DFT results

| formula | case | method | remark | result |
|---|---|---|---|---|
| Sb substituting for Si at the coincidence interface of B20 CoSi(001) with Ti-terminated TiN(111) | most stable site, one solute atom per 1.15 nm², matched at 6:15 surface cells, rotated by 0°, TiN strained by 1.5% and -2.4% | DFT (r2SCAN) | an idealized interface, with no sites tried inside the TiN; the host has moments that may be an artifact; the interface was relaxed in a higher electronic state | minimum Sb-Co distance from the solute 2.40 Å; minimum Sb-Ti distance from the solute 2.79 Å; minimum Sb-Si distance from the solute 2.82 Å; Sb solute charge from Bader analysis -0.09 e; Voronoi volume VV of solute Sb 13.8 Å³ |
| Sb substituting for Si at the Σ9 (221)[1-10] symmetric tilt grain boundary in fluorite CoSi2 | most stable site, one solute atom per 1.27 nm² | DFT (r2SCAN) | - | minimum Sb-Co distance from the solute 2.45 Å; minimum Sb-Si distance from the solute 2.71 Å; Sb solute charge from Bader analysis 0.36 e; Voronoi volume VV of solute Sb 16.5 Å³ |